Calculated properties

Compound; Symmetry; System; Method; Remark; Result
MoReS4; -; sheet, -0.8% biaxial strain in its plane; GGA-PBE; -; minimum optical phonon frequency ω_min at the Γ point (imaginary modes negative) 110.6 cm⁻¹
Sb2STe2; -; 2D sheet, +2.25% biaxial strain in its plane; GGA-PBEsol; -; minimum optical phonon frequency ω_min at the Γ point (imaginary modes negative) 44.68 cm⁻¹
RbLaS2; R-3m, rhombohedral; +2.4% biaxial strain in the (10-10) plane; GGA-PBEsol; -; "minimum optical phonon frequency ω_min at the Γ point (imaginary modes negative) 60.07 cm⁻¹; relative permittivity ε_r (electronic contribution, averaged over directions) 4.747; zero-frequency electronic refractive index (directional average) 2.179"
Zn2PCl; P3m1, trigonal; -; PBE+D3(BJ); -; minimum optical phonon frequency ω_min at the Γ point (imaginary modes negative) 48.87 cm⁻¹
TlLuTe2; R-3m; on the lattice of TlSbTe2; GGA-PBE; -; minimum optical phonon frequency ω_min at the Γ point (imaginary modes negative) 39.23 cm⁻¹
ordered Sr0.5Ba0.5HfO3; P4/mmm, tetragonal; -; SevenNet-0+D3(BJ) (machine-learned potential); -; minimum optical phonon frequency ω_min at the Γ point (imaginary modes negative) 43.56 cm⁻¹
Ti3Cu; Pm-3n; -; EAM (force field); -; minimum optical phonon frequency ω_min at the Γ point (imaginary modes negative) 67.92 cm⁻¹
β-molybdenum digermanide; -; +0.5% biaxial strain in the (001) plane; GGA-PBE; -; minimum optical phonon frequency ω_min at the Γ point (imaginary modes negative) 171.0 cm⁻¹
ordered In0.75Ga0.25Se0.75S0.25; P3m1, trigonal; +1.5% biaxial strain in the (0001) plane; r2SCAN+rVV10; -; minimum optical phonon frequency ω_min at the Γ point (imaginary modes negative) 19.57 cm⁻¹
IrCo2Ni; P4/mmm, tetragonal; at 4 GPa; GGA-PBE; -; minimum optical phonon frequency ω_min at the Γ point (imaginary modes negative) 121.9 cm⁻¹
SnPtS3Se; P3m1; -; PBE+D3(BJ); -; minimum optical phonon frequency ω_min at the Γ point (imaginary modes negative) 27.07 cm⁻¹
ordered GeS0.5Se0.5; -; 2D sheet, +0.5% biaxial strain in its plane; GGA-PBE; doubtful: it relaxed to a cell whose proportions differ from the given one's by over 8%; minimum optical phonon frequency ω_min at the Γ point (imaginary modes negative) 78.31 cm⁻¹
InGaAs2; P3m1; -0.75% biaxial strain in the (11-20) plane; PET-MAD-S 1.6 (machine-learned potential); -; minimum optical phonon frequency ω_min at the Γ point (imaginary modes negative) 52.50 cm⁻¹
zinc metasilicate (ZnSiO3); C2/m, monoclinic; +3% uniaxial strain along [010], other dimensions held; r²SCAN; -; minimum optical phonon frequency ω_min at the Γ point (imaginary modes negative) 76.57 cm⁻¹
SrNbAsO6; P312, trigonal; -; MACE-MPA-0 (machine-learned potential); -; minimum optical phonon frequency ω_min at the Γ point (imaginary modes negative) 69.59 cm⁻¹
barium monogermanide (BaGe); Cmcm, orthorhombic; -; PET-OMat-S (machine-learned potential); -; minimum optical phonon frequency ω_min at the Γ point (imaginary modes negative) 67.44 cm⁻¹